Computed values

Q: What does DFT-PBE give for InAlSb2 (space group P-4m2) (-2.25% biaxial strain in the (001) plane) (remark: without LO-TO splitting)?
A: The highest optical phonon frequency at Γ is 312 1/cm.